Computed values

- a-InGaZnO (In:Ga:Zn = 1:1:4), O atom (bonded to 1 Ga and 3 Zn; 3.24 Å from the defect) at an O vacancy (charge 0; the missing O was bonded to 1 In, 1 Ga and 2 Zn; nearest metals Ga at 1.6 Å, Zn at 1.7 Å, In at 2.4 Å, Zn at 2.6 Å and Zn at 3.3 Å): LAK on r2SCAN geometries (remark: such values missed their lab check; a learned potential made the glass) ¹⁷O quadrupole coupling C_Q (eQV_zz/h) -2.28 MHz
- SiBrI2_ads → SiBrI_ads + I_ads on silicon-terminated TaSi2(10-12): rev-vdW-DF2 length of the breaking Si-I bond in the transition state 3.26 angstrom, imaginary frequency of the transition state (magnitude, rigid slab) 50 cm⁻¹, total net Bader charge of the adsorbed species in the TS geometry -0.53 e, zero-point energy correction to the forward activation energy -0.01 eV
- monoclinic InGaZnO4 [No. 10], F in an interstitial position paired with O-site F (F_i–F_O), Ga and Zn ordered in rows, charge +1, spin 1/2, on the O site with 2 Ga and 2 Zn at a mean 1.99 Å, about C1 symmetry, nucleus: In with 6 O at 2.16 to 2.23 Å, 5.15 Å from the atom with the most spin: PBEsol on HSE06 geometries (remark: the isotropic part lacks core polarization) isotropic hyperfine coupling constant a_iso for ¹¹⁵In -9.90 MHz, anisotropic ¹¹⁵In hyperfine interaction constant b (A∥ = a + 2b) -0.15 MHz
- gaseous AuMe(C2H4), name: (ethylene)(methyl)gold: ωB97M-V without VV10//ωB97X-D3(BJ) (remark: not checked against measurements) mean static electronic polarisability 10.8 Å3
- the reaction CH2CO* + O* → CHCO* + OH* on Ru(10-15): harmonic transition-state theory on optB88-vdW//rev-vdW-DF2 (remark: the same calculation in rev-vdW-DF2 missed its lab check on barriers; a lower path, on which other bonds change too, may exist) log10 of the forward rate constant in s⁻¹ at 200 °C, per site at unit coverages -3.5, log10 of the forward rate constant in s⁻¹ at 300 °C, per site at unit coverages -0.6, log10 of the forward rate constant in s⁻¹ at 400 °C, per site at unit coverages 1.5, log10 of the site-normalized backward rate constant in s⁻¹ at unit coverages, 300 °C -0.9
- a-InGaZnO (In:Ga:Zn = 4:2:3), Ga atom (neighbours O at 1.82, 1.91 and 1.95 Å; H at 1.57 Å; nearest metal Zn at 2.97 Å; 1.57 Å from the defect) at an O vacancy holding one H (charge -1; as H on metal; the missing O was bonded to 1 In, 1 Ga and 1 Zn; nearest metals Zn at 1.8 Å, In at 1.8 Å, In at 2.8 Å, In at 2.9 Å and Ga at 3.1 Å): r2SCAN ΔSCF (remark: not checked against measurements; a learned potential made the glass; metals trap two of the electrons, and in HSE06 such forms are almost never as stable as charge +1; without the cell's charged background, about 0.2 eV higher per unit of positive charge) Ga 2p XPS binding energy shift vs. the mean over Ga atoms in the defect-free film 0.07 eV
- cubic TiN(501) surface [No. 225], non-reconstructed, misoriented from the (100) plane: r2SCAN+rVV10 on rescaled PBEsol geometries (remark: not checked against measurements) electron work function 2.91 eV; vs experimental value: TiN (Fm-3m): work function 4.7 eV
- model SiOCH: methylated a-SiO2, 2.8 Si-CH3 nm⁻², 1.4 OH nm⁻², RuO4 adsorbed on a full inhibitor layer of HCOOH (bound by HCOOH + OH* → CHO2* + H2O; 1.4 per nm²), less one molecule per cell,, surface cell area 1.45 nm²: rev-vdW-DF2//r2SCAN+rVV10 (remark: not checked against measurements; one patch of a glass that a learned potential made; the slab may have a lower form) adsorption energy of the intact molecule, negative when bound -0.43 eV
- monoclinic P21/c HfO2, epitaxially strained to the (001) plane of the polar phase at 0% biaxial strain, in its own lowest-energy orientation: DFT (LDA) (remark: not checked against measurements) average clamped static dielectric constant 17.5, static permittivity normal to the film at fixed strain, with its long axis along the film's normal and its twofold axis in the film's plane 14.5, average ion-clamped dielectric constant ε∞ 5.01, smallest principal component of the clamped static dielectric tensor 14.2, intermediate principal component of the static permittivity tensor (clamped) 18.5, maximum principal static dielectric constant, strain-clamped 19.7
- orthorhombic V2B3 [No. 63], r2SCAN-relaxed structure, c < a < b: LAK Sharvin conductance per unit area through the (111) plane 0.768 ×10¹⁵ S/m²
- cubic Au2TiAl [No. 225], after r2SCAN structural relaxation: LAK + Boltzmann transport with a constant mean free path (remark: not checked against measurements; the lattice has imaginary phonons at 295 K in one or more functionals) three-axis average of the transverse orbital MR at a field-mean free path product of 100 T nm 0.45 %, three-axis average of the transverse orbital MR at a field-mean free path product of 1000 T nm 7.1 %, orbital Δρ/ρ (B ∥ I, three-axis average, Bℓ = 100 T nm) 0.36 %, orbital Δρ/ρ (B ∥ I, three-axis average, Bℓ = 1000 T nm) 6.1 %
- amorphous In-Ga-Zn oxide (In:Ga:Zn = 2:1:1), O atom (bonded to 4 In; 3.95 Å from the defect) at an O vacancy (charge +2; the missing O was bonded to 1 In, 1 Ga and 2 Zn; nearest metals Zn at 1.9 Å, Ga at 2.0 Å, In at 2.0 Å, Zn at 2.7 Å and Zn at 3.7 Å): DFT (r2SCAN) (remark: not checked against measurements; a learned potential made the glass; includes a lasting rearrangement of the glass; without the cell's charged background, about 0.2 eV higher per unit of positive charge; with the core hole its sign may differ) initial-state oxygen 1s core-electron binding energy minus its mean value in the film without defects -0.04 eV, initial-state O 1s core-level binding energy shift relative to the same atom in the defect-free structure 0.20 eV
- β-Si3N4(0001) functionalized with NH2 at 6.0/nm² and NH at 6.0/nm², band of the antisymmetric C-H stretch of CH3 bonded to N (the lower in wavenumber of 2 such; one mode per cell) at the reacting site after the step N-H* + SiMe2(NMe2)2 → N-SiMe(NMe2)2* + CH4, 1.5 nm² surface cell: r2SCAN+rVV10 (remark: not checked against measurements; the product may have lower forms) integrated IR absorption intensity per cell, polarised along the surface normal 10 km/mol
- reaction HfCl(NH2)3(g) + e⁻ → Hf(NH2)3(g) + Cl⁻(g): PBE0-D3(BJ)//ωB97X-D3(BJ) (remark: not checked against measurements) 0 K thermochemical threshold energy 1.91 eV
- surface reaction CoCl2(ads) + SiI3(ads) → CoCl(ads) + SiClI3(ads) on Si-terminated CoSi2(111): harmonic transition-state theory on RPBE//rev-vdW-DF2 (remark: further bonds break past the saddle) log10 of the forward rate constant in s⁻¹ at 200 °C, per site at unit coverages 1.8, log10 of the forward rate constant in s⁻¹ at 300 °C, per site at unit coverages 3.8, log10 of the forward rate constant in s⁻¹ at 400 °C, per site at unit coverages 5.2, log10 of the site-normalized backward rate constant in s⁻¹ at unit coverages, 300 °C 9.0
- H-terminated Si(110) (one H per top-layer Si atom), aniline adsorbed, surface cell area 1.25 nm²: optB88-vdW//r2SCAN+rVV10 (remark: not checked against measurements) adsorption energy of the intact molecule, negative when bound -0.61 eV
- amorphous Al2O3 with 7.2 OH groups/nm², intact adsorbed SiH2(NMe2)2, adsorbate coverage of 0.90 per nm²: r2SCAN on r2SCAN+rVV10 geometries (remark: one small patch, and a learned potential made the glass; the surface is metastable, as it has a lower form) ΔE_vac relative to the adsorbate-free surface -0.87 eV
- ZnO (wurtzite), Si content 4.17% of cation sites, compensating cation vacancies 4.17% of cation sites, fully relaxed, single Zn44Si2O48 SQS: r2SCAN+rVV10 (remark: not checked against measurements) lattice constant a 3.214 angstrom, c-axis lattice constant 5.177 angstrom
- CH3F adsorbed on the bare (110) facet of Mo, associative (non-dissociative) adsorption at 0.89 nm⁻²: rev-vdW-DF2 shortest adsorbate–surface F–Mo distance 2.42 angstrom
- gas-phase reaction Ga(NHtBu)3 → Ga(NHtBu)2 + NHtBu: a collision-limit estimate on PBE0-D3(BJ) (remark: not checked against measurements) log₁₀ of the upper-bound high-pressure-limit rate coefficient in s⁻¹ at 200 °C -15.2, log₁₀ of the upper-bound high-pressure-limit rate coefficient in s⁻¹ at 300 °C -8.9, log₁₀ of the upper-bound high-pressure-limit rate coefficient in s⁻¹ at 400 °C -4.4
- product complex of the gas-phase silylation MoO2(acac)2 + SiH4 → MoO2(SiH3)(acac) + Hacac, singlet; Hacac: acetylacetone (enol), acac: acetylacetonate: ωB97X-D3(BJ) separation of the hydrogen and oxygen atoms between which the reaction forms a bond 1.00 angstrom, Mayer bond order for the hydrogen–oxygen bond established in the course of the reaction 0.87
- amorphous In-Zn oxide (In:Zn = 1:1), O atom (bonded to 3 In and 1 Zn; 3.40 Å from the defect) at an O vacancy holding two H (charge +2; as one H on metal and a hydroxyl; the missing O was bonded to 2 In and 1 Zn; nearest metals Zn at 1.9 Å, In at 2.0 Å, In at 2.3 Å, In at 3.2 Å and In at 3.4 Å): HSE06 on r2SCAN geometries (remark: such values missed their lab check; a learned potential made the glass) ¹⁷O quadrupole coupling C_Q (eQV_zz/h) -1.59 MHz